ordered Ta0.5Nb0.5P in Imm2; r²SCAN; volume per atom 15.8 Å³/atom
Ta2NbAlCN3 in Pmm2; r²SCAN; volume per atom 10.4 Å³/atom